dried a-SiO2 with strained, exposed Si sites and 1.4 free OH/nm², MoOCl4 adsorbed, supercell area 1.45 nm², p_gas = 10 Pa by transition-state theory on r2SCAN+rVV10 (remark: not checked against measurements; one patch of a glass that a learned potential made; the slab has a lower form) → common logarithm of the fraction of sites occupied by the intact molecule at equilibrium at 250 °C, disregarding reactions -5.9
low-density non-crystalline InGaZnO4 (mass density 5.53 g/cm³), O atom (bonded to 2 In, 1 Ga and 1 Zn; 3.24 Å from the defect) at interstitial H (charge -1; as a hydroxyl; nearest metals Zn at 2.5 Å, Zn at 2.5 Å, In at 2.6 Å, Ga at 2.7 Å and Ga at 2.9 Å) by r²SCAN (remark: not checked against measurements; a learned potential made the glass; metals trap two of the electrons, and in HSE06 such forms are almost never as stable as charge +1; without the cell's charged background, about 0.2 eV higher per unit of positive charge; with the core hole its sign may differ) → O 1s binding energy shift in the initial-state approximation, relative to the O mean in the pristine film 0.19 eV, initial-state O 1s core-level binding energy shift relative to the same atom in the defect-free structure -0.32 eV